Calculated properties

Formula, Case, Functional, Remark, Effective coordination number of hafnium, Average bond length of Hf [Å], Effective coordination number of zirconium, Average bond length of Zr [Å], Effective coordination number of oxygen, Average bond length of O [Å]
tetragonal (P42/nmc) Hf0.5Zr0.5O2 with N on 3.12% of the anion sites and compensating vacancies on 1.56% of the O sites, "clamped to the polar phase's (111) plane at +2% biaxial strain, in its own lowest orientation, one quasi-random Hf16Zr16O61N2 cell", r2SCAN+rVV10, "the tetragonal cell is distorted, and is tetragonal only on average", 6.5, 2.134, 6.4, 2.151, 3.3, 2.144